amorphous In-Ga-Zn oxide (In:Ga:Zn = 1:3:2), Ga atom (bonded to 4 O; 3.39 Å from the defect) at an O vacancy holding one H (charge -1; as H on metal; the missing O was bonded to 3 Ga; nearest metals Ga at 1.4 Å, In at 2.1 Å, Zn at 2.4 Å, Ga at 3.3 Å and Ga at 3.4 Å) / r2SCAN meta-GGA (remark: not checked against measurements; a learned potential made the glass; metals trap two of the electrons, and in HSE06 such forms are almost never as stable as charge +1; without the cell's charged background, about 0.2 eV higher per unit of positive charge; with the core hole its sign may differ) / initial-state Ga 1s core-level binding energy shift relative to the Ga average in the defect-free film: -0.21 eV / initial-state contribution to the Ga 1s binding energy shift, referenced to the same atom with no defect present: -0.42 eV
a-InGaZnO₄ at a low density of 5.24 g/cm³, Ga atom (bonded to 4 O at 1.82 to 1.87 Å) (the lower in coupling of 2 such), quenched, defect-free, sample ID 8 / r2SCAN meta-GGA (remark: such values missed their lab check; a learned potential made the glass) / C_Q(⁷¹Ga): -13.7 MHz / asymmetry parameter η of the electric field gradient tensor: 0.79